GGA-PBEsol gives BaSr4Y4 (space group I4/mmm) a min. optical phonon freq. at Γ (imag. as negative) of 59.96 cm-1.
HSE gives Cr2NiSn3 (space group Cmmm) (remark: doubtful) a min. optical phonon freq. at Γ (imag. as negative) of 70.58 cm-1.
PET-OMat-S (machine-learned potential) gives RuZrWN2 (space group R3m) a min. optical phonon freq. at Γ (imag. as negative) of 61.71 cm-1.
GGA-PBEsol gives PdIn2 (space group I4/mcm) a min. optical phonon freq. at Γ (imag. as negative) of 78.32 cm-1.
SevenNet-l3i5 (machine-learned potential) predicts that PdAu2In4 (space group R-3m) has a min. optical phonon freq. at Γ (imag. as negative) of 37.22 cm-1.
PET-OMAD-S+D3(BJ) (machine-learned potential) predicts that CaGaAlSe2TeS (space group P1) has a min. optical phonon freq. at Γ (imag. as negative) of 47.10 cm-1.
GGA-PBEsol gives BaPbZr2O6 (space group Amm2) a min. optical phonon freq. at Γ (imag. as negative) of 47.81 cm-1.
PET-OMat-S (machine-learned potential) predicts that RuPtPdNi5 (space group P4/mmm) has a min. optical phonon freq. at Γ (imag. as negative) of 104.2 cm-1.
SevenNet-0 (machine-learned potential) predicts that Mg2In3 (space group R-3m) has a min. optical phonon freq. at Γ (imag. as negative) of 31.48 cm-1.
PET-OMat-S (machine-learned potential) gives Nb3V3Fe2 (space group C2/m) a min. optical phonon freq. at Γ (imag. as negative) of 89.98 cm-1.
MACE-MPA-0 (machine-learned potential) gives Na2Ge2Se5 (space group P21/c) a min. optical phonon freq. at Γ (imag. as negative) of 15.39 cm-1.
GGA-PBEsol gives BeZn4S3Se2 (space group R3m) a min. optical phonon freq. at Γ (imag. as negative) of 42.48 cm-1.
PET-OMat-S (machine-learned potential) predicts that Hf4MoIr3 (space group I4/mmm) has a min. optical phonon freq. at Γ (imag. as negative) of 87.97 cm-1.
GGA-PBEsol predicts that TiNbRh6Tl4 (space group Cmmm) has a min. optical phonon freq. at Γ (imag. as negative) of 46.14 cm-1.
MACE-MPA-0 (machine-learned potential) gives In3Al5PAs7 (space group Pm) a min. optical phonon freq. at Γ (imag. as negative) of 40.93 cm-1.
PET-MAD-S 1.6+D3(BJ) (machine-learned potential) predicts that C6H4S4 (space group P21/c) (at 3 GPa) has a min. optical phonon freq. at Γ (imag. as negative) of -34.55 cm-1.